{"compound": "BiSbTe3", "space_group": "C2/m", "system": "2D sheet, 1 ML", "method": "PET-OMAD-S+D3(BJ) (machine-learned potential)", "cleaving energy [J/m^2]": 0.74}